Computed values

We ran r²SCAN+U on NaCo2InF8 (Cmmm) and found that its electron density of states mass is 0.59 m_e, its effective density of conduction states at 300 K is 1.1e+19 per cm³, its distance to the next conduction band of its spin is 0.68 eV, its hole mass is 37 m_e, its hole density of states mass is 19 m_e and its effective density of valence states at 300 K is 2.1e+21 per cm³.

We ran DFT (r2SCAN) on CuCrZrS4 (P2, no. 3) and found that its magnetic moment is 0.00 μB per atom.

We ran r²SCAN+rVV10 on K2GeOS2 (C2/m, no. 12) and found that its hole mass (at 4° from the normal to the ab plane) is 1.9 m_e, its hole mass (along b) is 2.4 m_e and its hole mass (at 4° from a) is 14 m_e.

We ran DFT (r2SCAN) on Ca4ZrTa3N8 (R-3m) and found that its wavelength (dip in reflectance) is 660 nm and its reflectance (dip in reflectance) is 13 %.

When C6H9N3S3 (P6_3/m, no. 176) is calculated with r²SCAN+rVV10, the mean Bader basin volume (C) is 8.3 Å³, the mean Bader basin volume (H) is 5.8 Å³, the mean Bader basin volume (N) is 14.5 Å³ and the mean Bader basin volume (S) is 24.8 Å³.

We ran DFT (r2SCAN) on TlGdMo2O8 (P-3m1, no. 164) and found that its field gradient Vzz (Mo) is 0.79 ×10²¹ V/m², its field gradient's asymmetry (Mo) is 0.00, its quadrupole coupling size (Mo) is 0.418 MHz and its highest NQR line (Mo) is 0.125 MHz.

We ran DFT (r2SCAN) on CaMgCd4 (C2/m, no. 12) and found that its interband ε2 (0.5 eV) is 70, its interband ε2 (0.75 eV) is 32, its interband ε2 (1 eV) is 22, its interband ε2 (1.25 eV) is 36, its interband ε2 (1.5 eV) is 28 and its interband ε2 (2 eV) is 17.

We ran DFT (r2SCAN) on LaRh2As2 (C2/m, no. 12) and found that its absorption of a small sphere in water (400 to 700 nm) is 16 μm²/μm³ and its absorption of a small sphere in water (700 to 1350 nm) is 6.4 μm²/μm³.

We ran DFT (r2SCAN) on TiP-type ZrAs (P63/mmc) and found that its plasma frequency is 2.95 eV, its rms Fermi velocity is 4.43 ×10⁵ m/s, its resistivity times mean free path is 27.2 ×10⁻¹⁶ Ω m², its lowest plasma frequency is 2.33 eV, its highest plasma frequency is 3.22 eV and its resistivity times mean free path along best axis is 23.7 ×10⁻¹⁶ Ω m².

When YAgW2O8 (P2/c, no. 13) is calculated with DFT (r2SCAN), the nearest neighbours (W–O) is 1.77 Å, the nearest neighbours (Y–O) is 2.23 Å and the nearest neighbours (Ag–O) is 2.32 Å.

We ran DFT (r2SCAN) on Ca2MgSi2 (P4/mbm, no. 127) and found that its reflectance (450 nm) is 45 %, its reflectance (550 nm) is 35 %, its reflectance (633 nm) is 35 % and its reflectance (650 nm) is 37 %.

When the 193Ir Mössbauer spectrum of Y4Ir7Sn6 (Im-3m) is calculated with DFT (r2SCAN), the mean isomer shift against Ir metal is -0.53 mm/s.

We ran DFT (r2SCAN) on Ra2MgPaO6 (Fm-3m, no. 225) and found that its site moments (Pa) is 0.04 μB and its site moments (O) is 0.16 μB.

When LaAgAl4 (C2/m) is calculated with DFT (r2SCAN), the colour CIELAB (L*) is 85, the colour CIELAB (a*) is -1, the colour CIELAB (b*) is 3 and the colour CIELAB (C*) is 3.

When Zr2TiNiPd3As4 (Pm, no. 6) is calculated with DFT (r2SCAN), the formation energy is -0.84 eV per atom.

When RhPtSn2 (P-3m1) is calculated with DFT (r2SCAN), the interband ε2 (3 eV) is 9.1 and the interband ε2 (5 eV) is 9.7.

We ran r²SCAN+rVV10 on MgHgTe2 (Pmn2_1, no. 31) and found that its electrons per atom (filled shells, Hg 5d) is 10, its band centre from the valence band top (filled shells, Hg 5d) is -6.69 eV, its electrons per atom (filled shells, Te 5s) is 1.9, its band centre from the valence band top (filled shells, Te 5s) is -10.87 eV, its electrons per atom (filled shells, Te 5p) is 5.1 and its band centre from the valence band top (filled shells, Te 5p) is -2.03 eV.

We ran DFT (r2SCAN) on Ruddlesden–Popper Li2SrNb2O7 (Cmcm, no. 63) and found that its calculated least direct gap is 2.24 eV.

We ran r²SCAN+rVV10 on SrAuSbTe3 (P2_1/m, no. 11) and found that its calculated least direct gap with spin-orbit coupling is 0.53 eV.

When YMnAu4 (P4/mmm, no. 123) is calculated with DFT (r2SCAN), the magnetic moment is 0.00 μB per atom.

When WMoSe2S2 (P3m1, no. 156) is calculated with r²SCAN+rVV10, the formation energy is -0.81 eV per atom.

When LaIn6Bi (Cmmm, no. 65) is calculated with DFT (r2SCAN), the plasma frequency is 5.49 eV, the rms Fermi velocity is 7.74 ×10⁵ m/s, the resistivity times mean free path is 13.6 ×10⁻¹⁶ Ω m², the lowest plasma frequency is 5.22 eV, the highest plasma frequency is 5.71 eV and the resistivity times mean free path along best axis is 12.6 ×10⁻¹⁶ Ω m².

When CuReCl6 (C2/m, no. 12) is calculated with r²SCAN+rVV10, the nearest neighbours (Cu–Cl) is 2.34 Å and the nearest neighbours (Re–Cl) is 2.34 Å.

We ran r²SCAN + spin-orbit coupling on C13H16N2O3Pd (P-1, no. 2) and found that its valence spin splitting is 0.00 meV, its valence spin splitting coefficient α is 0.00 eV Å, its conduction spin splitting is 0.00 meV and its conduction spin splitting coefficient α is 0.00 eV Å.